First-principles data

CaCu2SiS4 [I-42m, No. 121] by DFT-r2SCAN -> quadrupole coupling size (Cu) 15.2 MHz, highest NQR line (Cu) 7.58 MHz, field gradient Vzz (Si) 0.085 ×10²¹ V/m², field gradient's asymmetry (Si) 0.00, field gradient Vzz (S) 9.19 ×10²¹ V/m², field gradient's asymmetry (S) 0.79
SrMgAg4Sn2 [R-3m, No. 166] by DFT-r2SCAN -> quadrupole coupling size (Mg) 0.641 MHz, highest NQR line (Mg) 0.192 MHz, field gradient Vzz (Sn) 4.99 ×10²¹ V/m², field gradient's asymmetry (Sn) 0.00
MoMnB3 [Cmcm, No. 63] by DFT-r2SCAN -> quadrupole coupling size (Mn) 20.1 MHz, highest NQR line (Mn) 5.92 MHz
BiAlO3 [Pmc21, No. 26] by DFT-r2SCAN -> quadrupole coupling size (Al) 4.61 MHz, highest NQR line (Al) 1.38 MHz
Rb2SrPbBr6 [P21/c] by r2SCAN+rVV10 -> quadrupole coupling size (Sr) 6.94 MHz, highest NQR line (Sr) 1.15 MHz, field gradient Vzz (Pb) 2.92 ×10²¹ V/m², field gradient's asymmetry (Pb) 0.51
NaBaIrF6 [P312, No. 149] by DFT-r2SCAN -> quadrupole coupling size (Ba) 40.7 MHz, highest NQR line (Ba) 20.4 MHz, field gradient Vzz (F) 14.3 ×10²¹ V/m², field gradient's asymmetry (F) 0.09
LaAu2AlGe [P4/nmm, No. 129] by DFT-r2SCAN -> quadrupole coupling size (Al) 3.15 MHz, highest NQR line (Al) 0.946 MHz, field gradient Vzz (Ge) 3.64 ×10²¹ V/m², field gradient's asymmetry (Ge) 0.00, quadrupole coupling size (Ge) 17.2 MHz, highest NQR line (Ge) 2.87 MHz
CuC8H16S4Br [I4, No. 79] by r2SCAN+rVV10 -> quadrupole coupling size (S) 37.7 MHz, highest NQR line (S) 20.3 MHz, field gradient Vzz (Br) 18.4 ×10²¹ V/m², field gradient's asymmetry (Br) 0.00, quadrupole coupling size (Br) 138 MHz, highest NQR line (Br) 68.8 MHz